Computed values

Q: What does r²SCAN give for Pt2La2Si in Immm?
A: The unscreened plasma energy of the conduction electrons is 3.07 eV, the minimum unscreened plasma energy over polarizations is 2.51 eV, the lowest-energy plasmon is 12.68 eV, the opaque-surface solar absorptance α_sol is 46 %, the visible transmittance T_vis at a film thickness of 10 nm is 27 % and the width of the hyperbolic region is 0.00 eV.

Q: What does r²SCAN give for Cu2Pt5Pd5 in C2/m?
A: The unscreened plasma energy of the conduction electrons is 4.68 eV, the minimum unscreened plasma energy over polarizations is 4.08 eV, the localized surface plasmon resonance quality factor −ε1/ε2 at 633 nm is 0.89, the opaque-surface solar absorptance α_sol is 24 %, the visible transmittance T_vis at a film thickness of 10 nm is 20 % and the width of the hyperbolic region is 0.00 eV.

Q: What does r²SCAN give for SrCaAgIn in F-43m?
A: The unscreened plasma energy of the conduction electrons is 4.84 eV, the lowest-energy plasmon is 10.24 eV, the localized surface plasmon resonance quality factor −ε1/ε2 at 633 nm is 0.01, the opaque-surface solar absorptance α_sol is 38 %, the visible transmittance T_vis at a film thickness of 10 nm is 38 % and the interband ε2 averaged over 800–2500 nm is 17.

Q: What does r²SCAN give for MgPd2Zn2 in C2/m?
A: The unscreened plasma energy of the conduction electrons is 6.45 eV, the minimum unscreened plasma energy over polarizations is 5.12 eV, the lowest-energy plasmon is 12.61 eV, the localized surface plasmon resonance quality factor −ε1/ε2 at 633 nm is 1.2, the opaque-surface solar absorptance α_sol is 30 % and the visible transmittance T_vis at a film thickness of 10 nm is 41 %.

Task: estimate the r²SCAN result for Al2La3Si2 in C2/m.
Answer: unscreened plasma energy of the conduction electrons 2.57 eV, minimum unscreened plasma energy over polarizations 2.30 eV, lowest-energy plasmon 13.02 eV, opaque-surface solar absorptance α_sol 47 %, visible transmittance T_vis at a film thickness of 10 nm 24 % and width of the hyperbolic region 0.00 eV

Q: What does r²SCAN give for In3Au4MgBa2 in P-4m2?
A: The unscreened plasma energy of the conduction electrons is 4.13 eV, the minimum unscreened plasma energy over polarizations is 3.99 eV, the lowest-energy plasmon is 8.63 eV, the localized surface plasmon resonance quality factor −ε1/ε2 at 633 nm is 0.49, the opaque-surface solar absorptance α_sol is 35 % and the visible transmittance T_vis at a film thickness of 10 nm is 27 %.

Q: What does r2SCAN+rVV10 give for In2AuSe4 in I-4?
A: The unscreened plasma energy of the conduction electrons is 2.34 eV, the lowest-energy plasmon is 14.39 eV, the opaque-surface solar absorptance α_sol is 72 %, the visible transmittance T_vis at a film thickness of 10 nm is 70 %, the width of the hyperbolic region is 0.00 eV and the interband ε2 averaged over 800–2500 nm is 5.0.

Task: estimate the r²SCAN result for SnSc2YC in P4/mmm.
Answer: unscreened plasma energy of the conduction electrons 2.97 eV, lowest-energy plasmon 0.61 eV, onset of interband transitions 0.68 eV, transparency bandwidth above the plasmon resonance 0.06 eV, opaque-surface solar absorptance α_sol 55 % and visible transmittance T_vis at a film thickness of 10 nm 28 %

Q: What does r²SCAN give for Sn5IrLa in P4/mmm?
A: The unscreened plasma energy of the conduction electrons is 3.98 eV, the minimum unscreened plasma energy over polarizations is 3.77 eV, the lowest-energy plasmon is 14.31 eV, the opaque-surface solar absorptance α_sol is 36 %, the visible transmittance T_vis at a film thickness of 10 nm is 14 % and the width of the hyperbolic region is 0.00 eV.

Q: What does r²SCAN give for GaCu4Mn in Cmmm?
A: The unscreened plasma energy of the conduction electrons is 6.85 eV, the minimum unscreened plasma energy over polarizations is 6.34 eV, the lowest-energy plasmon is 14.28 eV, the localized surface plasmon resonance quality factor −ε1/ε2 at 633 nm is 0.57, the opaque-surface solar absorptance α_sol is 34 % and the visible transmittance T_vis at a film thickness of 10 nm is 34 %.

Q: What does r²SCAN give for CuLa2SiN in P2_1/m?
A: The unscreened plasma energy of the conduction electrons is 2.20 eV, the minimum unscreened plasma energy over polarizations is 1.34 eV, the lowest-energy plasmon is 12.81 eV, the opaque-surface solar absorptance α_sol is 59 %, the visible transmittance T_vis at a film thickness of 10 nm is 43 % and the width of the hyperbolic region is 0.00 eV.

Q: What does r²SCAN give for TiPt in Pnma?
A: The unscreened plasma energy of the conduction electrons is 2.86 eV, the minimum unscreened plasma energy over polarizations is 2.19 eV, the lowest-energy plasmon is 12.00 eV, the opaque-surface solar absorptance α_sol is 46 %, the visible transmittance T_vis at a film thickness of 10 nm is 20 % and the width of the hyperbolic region is 0.00 eV.